First-principles data

| Compound | Case | Theory | Remark | (+2/0) charge transition level above the VBM of 4H-SiC [eV] |
|---|---|---|---|---|
| an O dangling bond (backed by one Si) with added CH3 near the interface of SiO2 on the polar faces of 4H-SiC | 3.3 Å into the amorphous SiO2 from interface 1, the Si face, (0001), of 4H-SiC against SiO2 | r2SCAN | one site in one model; a lower structure may be missing; the same calculation in HSE06 missed its lab check | 0.29 |